Simulation summary

bare Cu(100), O atom (bonded to H and O, and to Cu of the surface; one of 2 alike) of intact adsorbed H2O2, coverage 0.99 per nm²; r2SCAN+rVV10 (remark: at best metastable, as a reacted form is lower); bond length O-H 0.97 Å; bond length O-O 1.51 Å; bond length O-Cu (to the surface) 2.19 Å; height above the adsorbate-free surface's top heavy atom 2.2 Å
ZnO(0001) (wurtzite, hydroxylated, 5.6 bridging OH/nm²), surface O atom (bonded to H and Zn; accepting an H bond from O; 0.6 Å above the adsorbate-free surface's top heavy atom) beside the adsorbed product of the step OH* + H2O2 → OOH* + H2O, surface coverage 0.92 nm⁻²; r2SCAN+rVV10 (remark: the slab has an unscreened polarization field; the product may have lower forms); bond length O-H 0.96 Å; bond length O-Zn 1.93 Å; hydrogen-bond length from H to its acceptor (accepted from O) 1.49 Å
adsorbate-free Ta(110), O atom (bonded to H and C, and to 2 Ta of the surface) of intact adsorbed iPrOH, surface coverage 0.81 nm⁻²; r2SCAN+rVV10 (remark: at best metastable, as a reacted form is lower); bond length O-H 0.98 Å; bond length O-C 1.51 Å; shortest bond length O-Ta (to the surface) 2.36 Å; longest bond length O-Ta (to the surface) 2.39 Å; height above the adsorbate-free surface's top heavy atom 1.9 Å
surface-hydroxylated (0001) α-Al2O3 (areal density of bridging OH = 15.3 nm⁻²), surface O atom (bonded to H and 2 Al, and to In of the adsorbate; 0.1 Å above the adsorbate-free surface's top heavy atom) beside the adsorbed product of the step O-H* + O-InMe2* → (O)2InMe* + CH4 (earlier: InMe3 binds at O-H and loses Me as CH4), surface coverage 0.73 nm⁻²; r2SCAN+rVV10 (remark: the product may have lower forms); bond length O-H 0.97 Å; shortest bond length O-Al 1.85 Å; longest bond length O-Al 2.04 Å; bond length O-In (to the adsorbate) 2.15 Å
hydroxylated monoclinic HfO2(001), with 7.6 bridging OH per nm², surface O atom (bonded to H and 2 Hf, and to Hf of the adsorbate; level with the adsorbate-free surface's top heavy atom) beside intact adsorbed Hf(NMe2)4, coverage 0.95 per nm²; r2SCAN+rVV10 (remark: at best metastable, as a reacted form is lower); bond length O-H 0.97 Å; shortest bond length O-Hf 2.21 Å; longest bond length O-Hf 2.24 Å; bond length O-Hf (to the adsorbate) 2.38 Å
hydroxylated monoclinic ZrO2(-111), with 4.5 bridging OH per nm², surface O atom (bonded to H and Zr; accepting an H bond from O; 0.4 Å above the adsorbate-free surface's top heavy atom) beside intact adsorbed EtCOOH, coverage 0.75 per nm²; r2SCAN+rVV10 (remark: at best metastable, as a reacted form is lower; a bond of the surface opens); bond length O-H 0.96 Å; bond length O-Zr 2.13 Å; hydrogen-bond length from H to its acceptor (accepted from O) 1.33 Å
AlN(0001) surface with 3/4 of the topmost Al atoms terminated by OH and the remaining 1/4 by H2O, surface O atom (bonded to H and Al, and to Zr of the adsorbate; donating an H bond to O; level with the adsorbate-free surface's top heavy atom; one of 3 alike) beside intact adsorbed ZrCl4, surface coverage 1.00 nm⁻²; r2SCAN+rVV10 (remark: the slab has an unscreened polarization field; the surface is metastable, as it has a lower form; partly dissociated, with a bond stretched by over 18%; a bond of the surface opens); bond length O-H 0.98 Å; bond length O-Al 1.78 Å; bond length O-Zr (to the adsorbate) 2.26 Å; hydrogen-bond length from H to its acceptor (donated to O) 2.03 Å
a-SiO2 (4.1 OH/nm²), surface O atom (bonded to H and Si, and to Hf of the adsorbate; donating an H bond to O; 0.4 Å below the adsorbate-free surface's top heavy atom) beside intact adsorbed Hf(OiPr)4, surface coverage 0.34 nm⁻²; r2SCAN+rVV10 (remark: one small patch, and a learned potential made the glass; the surface is metastable, as it has a lower form; at best metastable, as a reacted form is lower); bond length O-H 0.99 Å; bond length O-Si 1.63 Å; bond length O-Hf (to the adsorbate) 2.42 Å; hydrogen-bond length from H to its acceptor (donated to O) 1.67 Å
Si3N4(0001) (β phase, NH2: 6.0 nm⁻², NH: 6.0 nm⁻²), O atom (in a molecule with no bond to the surface; bonded to H and C; accepting an H bond from N, donating an H bond to N) of intact adsorbed BuOH, surface coverage 0.67 nm⁻²; r2SCAN+rVV10; bond length O-H 0.99 Å; bond length O-C 1.42 Å; hydrogen-bond length from H to its acceptor (accepted from N) 2.15 Å; hydrogen-bond length from H to its acceptor (donated to N) 1.83 Å; height above the adsorbate-free surface's top heavy atom 2.0 Å
OH-terminated anatase TiO2(001) (4.7 terminal OH nm⁻²), surface O atom (bonded to H and Ti, and to Ti of the adsorbate; 0.3 Å above the adsorbate-free surface's top heavy atom) beside the adsorbed product of the step O-H* + TiI4 → O-TiI3* + HI, surface coverage 0.78 nm⁻²; r2SCAN+rVV10 (remark: the real surface's full reconstruction is left out; the product may have lower forms); bond length O-H 0.97 Å; bond length O-Ti 1.93 Å; bond length O-Ti (to the adsorbate) 2.08 Å
clean bixbyite Y2O3(111) surface, surface O atom (bonded to H and 3 Y; 0.2 Å above the adsorbate-free surface's top heavy atom) beside reacted HCOOH (split into CHO2 (on Y) and H (on O)), surface coverage 0.52 nm⁻²; r2SCAN+rVV10 (remark: other products may be lower); bond length O-H 0.96 Å; shortest bond length O-Y 2.41 Å; longest bond length O-Y 2.43 Å
Ge(100)-(2×1):H,OH with one of each on every dimer and all OH along the same edge of the row, surface O atom (bonded to H, and to Zr of the adsorbate; donating an H bond to Cl; level with the adsorbate-free surface's top heavy atom) beside reacted ZrCl4 (split into Cl3HOZr (with OH from the slab, on O) and Cl (on Ge)), surface coverage 0.78 nm⁻²; r2SCAN+rVV10 (remark: other products may be lower); bond length O-H 0.97 Å; bond length O-Zr (to the adsorbate) 1.92 Å; hydrogen-bond length from H to its acceptor (donated to Cl) 2.24 Å